Computed values

[DFT-LDA] ordered Hf0.5Zr0.5Cl4 in P2, No. 3 (remark: doubtful: it includes the strain energy of another functional's geometry): ΔH_mix relative to HfCl4 (P2/c) and ZrCl4 (P2/c) = -0.139 meV atom⁻¹